{"formula": "clean Mo(110)", "case": "reaction [C8H17S]* + MoCl5 → Cl* + [C8H17S]MoCl4* at a full inhibitor layer of 1-octanethiol (bound by OctSH → C8H17S* + ½ H2; 5.9 per nm²), less one molecule per cell,, supercell area of 1.54 nm²", "xc": "optB88-vdW//r2SCAN+rVV10", "remark": "not checked against measurements; the reference layer relaxed to a lower form", "final-state energy with products adsorbed, relative to reactants at infinite separation [eV]": -3.50, "energy of the separated products relative to the separated reactants [eV]": 1.24}
{"formula": "*NH2 + *O → *NH + *OH on Ru(10-15)", "xc": "rev-vdW-DF2", "remark": "not checked against measurements", "ΔE of reaction with adsorbates at infinite separation [eV]": 0.33}
{"formula": "the reaction Al(CH3)2* + TiF4* → Al(CH3)2F* + TiF3* on Al-terminated γ-TiAl(110)", "xc": "r2SCAN+rVV10//rev-vdW-DF2", "remark": "this method puts whole depositions too far uphill; the energy of spin polarization is rev-vdW-DF2's; the slab's lower magnetic state isn't used", "ΔE of reaction with adsorbates at infinite separation [eV]": 0.27}
{"formula": "amorphous SiO2 with 4.1 OH per nm²", "case": "reaction [C2H3O2]* + AlMe2(OiPr) → Me* + [C2H3O2]AlMe(OiPr) (AlMe2(OiPr) = isopropoxodimethylaluminium) at a full inhibitor layer of acetic acid (bound by AcOH + OH* → C2H3O2* + H2O; 3.4 per nm²), 1.45 nm² cell", "xc": "HSE06-D3(BJ)//r2SCAN+rVV10", "remark": "not checked against measurements; one patch of a glass that a learned potential made; the slab has a lower form", "final-state energy with products adsorbed, relative to reactants at infinite separation [eV]": -1.97, "energy of the separated products relative to the separated reactants [eV]": -1.04}
{"formula": "BH2Cl* → BH2* + Cl* on Rh(211)", "xc": "rev-vdW-DF2", "remark": "not checked against measurements", "ΔE of reaction with adsorbates at infinite separation [eV]": -0.71}